First-principles data

At the HSE06 hybrid DFT level, Cr substituting for Ga (CrGa) in CuAu-I GaAlAs<sub>2</sub> (chemically ordered alloy) shows a minimum Cr–As interatomic distance in charge state -2 of 2.51 Å and an off-center distance of the Cr dopant, charge state -2 of 0.01 Å.
At the DD-RSH-CAM level, Cr substituting for B (CrB) in cubic boron monoarsenide (F-43m) shows a minimum Cr–As interatomic distance in charge state +1 of 2.30 Å, an off-center distance of the Cr dopant, charge state +1 of 0.20 Å, a minimum Cr–As interatomic distance in charge state 0 of 2.30 Å, an off-center distance of the Cr dopant, charge state 0 of 0.13 Å, a minimum Cr–As interatomic distance in charge state -1 of 2.30 Å and an off-center distance of the Cr dopant, charge state -1 of 0.12 Å.
At the DD-RSH-CAM level, interstitial Cr in zinc-blende InAs (F-43m) shows a minimum Cr–As interatomic distance in charge state +2 of 2.58 Å and a minimum Cr–As interatomic distance in charge state +1 of 2.66 Å.
At the HSE06 hybrid DFT level, interstitial Cr in zinc-blende AlAs (F-43m) shows a minimum Cr–As interatomic distance in charge state +2 of 2.48 Å.